Calculated properties

[DFT-r2SCAN] HfMn₄Mo in F4̄3m, no. 216: absolute value of the spin moment μS at the Mn site (SOC included) = 3.10 Bohr magnetons
[r2SCAN+rVV10] Ac₂CeK₃Se₆ in C2/m, no. 12: absolute value of the spin moment μS at the Ce site (SOC included) = 1.01 Bohr magnetons, total ms (with SOC) = 0.99 μB per formula unit